Computed values

Q: What does DFT-HSE06 give for Cd$_{3}$BeSe$_{4}$ [P$\bar{4}$3m, No. 215]?
A: The calculated smallest valence-to-conduction band separation at the same k-point is 2.07 eV.

Task: estimate the DFT-HSE06 result for AgZn2GaS4 [I-42m].
Answer: calculated smallest valence-to-conduction band separation at the same k-point 2.72 eV